{"compound": "CuSbTeO6", "space_group": "P-31c, no. 163", "method": "r2SCAN", "remark": "has imaginary modes; may be too low, without LO-TO splitting", "maximum phonon frequency [1/cm]": 625}